DFT results

Task: estimate the scalar-relativistic r²SCAN result for the Cu + Y system (two neutral atoms in free space) (interaction energy as a fraction of the bare internuclear repulsion, lowest state identified) (remark: not checked against measurements).
Answer: Coulomb screening function at an internuclear distance of 2 Å -5.95e-05 and Coulomb screening function at an internuclear distance of 2.2 Å -0.000215

Task: estimate the HSE06 result for a N–Mg defect pair (N_O–Mg_Si) in α-quartz SiO2 (P3_221) (charge +2, spin 1/2, about C1 symmetry, nucleus: O with 1 N at 1.47 Å, 1 Si at 1.70 Å and 1 Mg at 2.00 Å, 1.47 Å from the atom with the most spin).
Answer: ¹⁷O Fermi contact term -6.04 MHz, anisotropic part b of the ¹⁷O hyperfine interaction (A∥ = a_iso + 2b) -11.3 MHz, ¹⁷O quadrupolar coupling constant C_Q -10.5 MHz, EFG asymmetry parameter η 0.63, spin density integrated over the atom's Voronoi cell 0.050 electrons and site-projected net spin of s character (PAW sphere) 0.001 electrons

Task: estimate the r2SCAN result for an O atom (bonded to 3 In and 1 Ga; 3.32 Å from the defect) at an O vacancy (charge 0; the missing O was bonded to 1 In and 2 Ga; nearest metals Ga at 1.7 Å, Ga at 1.7 Å, In at 2.5 Å, In at 2.9 Å and Ga at 3.2 Å) in non-crystalline In-Ga oxide of metal composition In:Ga = 1:1 (remark: such values missed their lab check; a learned potential made the glass).
Answer: ¹⁷O quadrupole coupling constant (C_Q) -2.92 MHz and EFG asymmetry parameter η 0.89

Q: What does r2SCAN give for an O atom (bonded to 4 In; 3.59 Å from the defect) at an O vacancy (charge +2; the missing O was bonded to 3 In; nearest metals In at 2.3 Å, In at 2.3 Å, In at 2.5 Å, In at 3.1 Å and In at 3.2 Å) in amorphous phase of In-Ga-Zn-O with 10:1:1 cation stoichiometry (remark: such values missed their lab check; a learned potential made the glass; the sign means little, as η is near 1)?
A: The ¹⁷O quadrupole coupling constant (C_Q) is 1.31 MHz and the EFG asymmetry parameter η is 0.90.

Q: What does r²SCAN+rVV10 give for H2 adsorbed on a full inhibitor layer of acetic acid (bound by AcOH → C2H3O2* + ½ H2; 7.4 per nm²) on pristine W(110) (simulation cell cross-section 1.48 nm²)?
A: The change in surface dipole moment per simulation cell upon adsorption (positive when its positive end faces outward) is 0.00 e Å, the ΔWF upon adsorption is 0.00 eV, the zero-point energy (ZPE) contribution to the adsorption energy is 0.04 eV and the harmonic-limit adsorption entropy at 250 °C, 1 bar is -59 J/(mol K).

Q: What does HSE06 give for vacancy–hydrogen complex with two H in one V_O in low-density amorphous InGaZnO4 (4.75 g/cm³) (over 8 sampled electron-trap-capable sites, E_C − E_F = 0 eV) (remark: a learned potential made the glass; not checked against measurements)?
A: The percentage of sites with q = +2 as the lowest-energy charge state is 62 % and the percentage of sites with q = 0 as the lowest-energy charge state is 38 %.

Task: estimate the PBEsol on rescaled r²SCAN geometries result for a pair of substitutional molybdenum (replacing copper) and interstitial boron atoms in cubic Cu (Fm-3m) (supercell of 108 sites, pair distance 2.29 Å, 3 shared host neighbours, B with 6 neighbouring Cu) (remark: not checked against measurements; the lone B has another site of nearly the same energy).
Answer: binding energy (positive for attraction) 0.499 eV

Q: What does ωB97M-V//ωB97X-D3(BJ) give for the Si⁺ + SiH3O⁻ ion-pair channel in electron collisions with gas-phase Si(OSiH3) (remark: not checked against measurements)?
A: The thermochemical threshold at 0 K is 9.95 eV.

Task: estimate the ωB97M-V//ωB97X-D3(BJ) result for the gas-phase dissociative electron attachment e⁻ + C6F14 → n-C4F9⁻ + C2F5 (parent molecule: perfluorohexane) (remark: not checked against measurements).
Answer: thermochemical threshold at 0 K 1.57 eV

Task: estimate the rev-vdW-DF2 result for the band of the C-H stretch of CH2 bonded to C and N (the 2nd highest in wavenumber of 3 such; one mode per cell) at the reacting site after the step N-H* + Hf(NEtMe)4 → N-Hf(NEtMe)3* + HNEtMe on AlN(10-10), with one NH2 on each top Al and one H on each top N (0.9 nm² cell) (remark: the product may have lower forms).
Answer: harmonic wavenumber 2898 cm^-1

Task: estimate the r²SCAN+rVV10 result for pyrrole adsorbed on β-Si3N4(0001) with 6.0 F and 6.0 NH per nm² (coverage 0.67 per nm², intact) (remark: not checked against measurements).
Answer: E_ads (negative for stable adsorption) -0.46 eV

Q: What does r²SCAN+rVV10 give for one Kr atom in a-SiCN:H with 21 at.% H (modeled as Si46N32C26H28) (remark: not checked against measurements; the glass is a bond-switching model; in some cells counted from a lower form of the glass)?
A: The median lowest-site insertion energy E_ins (5 cells, free-gas reference, negative = bound) is -0.27 eV and the ZPE-corrected solution energy at the most stable site (relative to the free gas, negative if bound, median of 5 cells) is -0.26 eV.